Computed values

r2SCAN gives Sc-doped wurtzite ZnO with Sc on 8.33% of cation sites and charge-compensating vacancies on 4.17% of cation sites (fully relaxed, single Zn42Sc4O48 SQS, single domain) (remark: the same calculation in r2SCAN+rVV10 missed its lab check) a piezoelectric strain coefficient d31 of -9.9 pm/V and a piezoelectric strain coefficient d15 of -10.3 pm/V.